A neutral C-site vacancy in TaC (tantalum monocarbide) (space group #139) (32-atom simulation cell, -1.6% equibiaxial strain parallel to (001)) was studied in r2SCAN+rVV10, where its density of states N(E) averaged over approximately EF ± 0.4 eV equals 0.293 states/eV per atom.
Sb3AsP12 (space group #160) was studied in r2SCAN+D3(BJ), where its density of states N(E) averaged over approximately EF ± 0.4 eV equals 0.189 states/eV per atom.
PtAgF6 (space group #148) was studied in rev-vdW-DF2, where its density of states N(E) averaged over approximately EF ± 0.4 eV equals 0.726 states/eV per atom.
Within r2SCAN, Zn on the Ga site (5-fold site) in La2Cu4Ga3Sn (space group #21) (1-in-9 replacement) is found to have a density of states N(E) averaged over approximately EF ± 0.4 eV of 0.501 states/eV per atom.
Within r2SCAN+rVV10, a neutral Ti vacancy in Ti6Sn2O (space group P-3m1) (27-atom cell) is found to have a density of states N(E) averaged over approximately EF ± 0.4 eV of 0.916 states/eV per atom.
A neutral native S interstitial in TaW3S2Se6 (space group #187) (48 atoms/cell) was studied in r2SCAN+D3(BJ), where its density of states N(E) averaged over approximately EF ± 0.4 eV equals 0.176 states/eV per atom.
Within MVS, As substituting for N in TaMoN (space group P4/nmm) (12.5% As) is found to have a density of states N(E) averaged over approximately EF ± 0.4 eV of 0.244 states/eV per atom.
TaBSe (space group #166) was studied in rVV10, where its density of states N(E) averaged over approximately EF ± 0.4 eV equals 0.208 states/eV per atom.
Ir4NbSn7 (space group #38) (middle pair) was studied in PBEsol, where its density of states N(E) averaged over approximately EF ± 0.4 eV equals 0.392 states/eV per atom.
Within r2SCAN, Au on the Ru site (site 5 of 11) in Ru11Rh3 (space group #156) (dopant: Au, 3.03%) is found to have a density of states N(E) averaged over approximately EF ± 0.4 eV of 0.928 states/eV per atom.
Within PBEsol, ScZr9In2 (space group P4/mmm) is found to have a density of states N(E) averaged over approximately EF ± 0.4 eV of 1.109 states/eV per atom.
Within LDA, Cd on the Zn site in MgZnSn (space group #36) (1-in-8 replacement) is found to have a density of states N(E) averaged over approximately EF ± 0.4 eV of 0.275 states/eV per atom.
Au substituting for Pd in HfPdCuIn (space group F-43m) (1 in 8) was studied in PBEsol, where its density of states N(E) averaged over approximately EF ± 0.4 eV equals 0.359 states/eV per atom.
Within HSEsol, a neutral Au-on-Ge antisite (next to 4 Au and 4 Zr) in ZrAuGe2 (space group C2/m) (32-atom cell) is found to have a density of states N(E) averaged over approximately EF ± 0.4 eV of 0.345 states/eV per atom.
Within PBEsol, a neutral Al antisite on the Nb site (site 3 of 3) in Nb3CrAl2C2 (space group #156) (32 atoms/cell) is found to have a density of states N(E) averaged over approximately EF ± 0.4 eV of 0.468 states/eV per atom.
W on the Mo site in MoRu4Co3 (space group #35) (1-in-4 replacement) was studied in r2SCAN, where its density of states N(E) averaged over approximately EF ± 0.4 eV equals 0.974 states/eV per atom, its degree of spin polarisation around EF equals -7.18 %, its net spin magnetisation per cell equals 15.8 μB and its highest spin moment of any atom equals 1.476 μB.
Au on the Ni site (site 6 of 6) in Ni6Cu7Al (space group #38) (dopant: Au, 16.7%) was studied in r2SCAN, where its density of states N(E) averaged over approximately EF ± 0.4 eV equals 0.730 states/eV per atom, its degree of spin polarisation around EF equals -44.00 % and its highest spin moment of any atom equals 0.602 μB.
Within PBEsol, a neutral native Sr interstitial in Sr2PtNi3Ge4 (space group #115) (30 atoms/cell) is found to have a density of states N(E) averaged over approximately EF ± 0.4 eV of 0.465 states/eV per atom.
Within r2SCAN, Mg8Ag6AlGa (space group I4/mmm) is found to have a density of states N(E) averaged over approximately EF ± 0.4 eV of 0.282 states/eV per atom.
Cd on the Pd site (next to 7 Au, 3 Cu and 2 Pd) in Pd2Au2Cu (space group #12) (dopant: Cd, 25%) was studied in r2SCAN, where its density of states N(E) averaged over approximately EF ± 0.4 eV equals 0.348 states/eV per atom.
Within HSE06, neutral N at an interstitial site in Ta5WMo6 (space group #71) (24 atoms/cell) is found to have a density of states N(E) averaged over approximately EF ± 0.4 eV of 0.447 states/eV per atom.
Mn2FePtPd8 (space group Cm) was studied in HSE12s, where its density of states N(E) averaged over approximately EF ± 0.4 eV equals 0.436 states/eV per atom, its degree of spin polarisation around EF equals -51.19 % and its highest spin moment of any atom equals 4.528 μB.
Ba2Ni3PdP8 (space group #115) was studied in HISS+SOC (remark: doubtful), where its density of states N(E) averaged over approximately EF ± 0.4 eV equals 0.220 states/eV per atom.
Within rev-vdW-DF2, Bi on the S site (site 4 of 4) in TaWS4 (space group #160) (1-in-16 replacement) is found to have a density of states N(E) averaged over approximately EF ± 0.4 eV of 0.274 states/eV per atom.
Within r2SCAN, Ir2Co8NiPt (space group C2) is found to have a density of states N(E) averaged over approximately EF ± 0.4 eV of 0.931 states/eV per atom, a degree of spin polarisation around EF of -58.43 % and a highest spin moment of any atom of 1.960 μB.
A neutral N-site vacancy in ordered Ta0.5Nb0.5N (space group #164) (36 atoms/cell) was studied in PBEsol, where its density of states N(E) averaged over approximately EF ± 0.4 eV equals 0.371 states/eV per atom.
Si substituting for Ge (site 1 of 3) in Sr2Ir3CuGe4 (space group C222) (1 in 12) was studied in BEEF-vdW, where its density of states N(E) averaged over approximately EF ± 0.4 eV equals 0.586 states/eV per atom.
Within r2SCAN+rVV10, Ti3Ru (space group #225) is found to have a density of states N(E) averaged over approximately EF ± 0.4 eV of 0.841 states/eV per atom, a degree of spin polarisation around EF of -1.36 % and a highest spin moment of any atom of 1.359 μB.
ordered Sn0.25Ge0.625Si0.125 (space group #6) was studied in AM05, where its density of states N(E) averaged over approximately EF ± 0.4 eV equals 0.076 states/eV per atom.
IrO2 (iridium dioxide) (space group #136) was studied in WC, where its density of states N(E) averaged over approximately EF ± 0.4 eV equals 0.471 states/eV per atom.
Within HISS, a neutral O interstitial in Ti3S5Te (space group P3m1) (36-atom cell) is found to have a density of states N(E) averaged over approximately EF ± 0.4 eV of 0.194 states/eV per atom.
Within HSE06, a neutral N-site vacancy in Zr4BN2 (space group #11) (28 atoms/cell) is found to have a density of states N(E) averaged over approximately EF ± 0.4 eV of 0.333 states/eV per atom.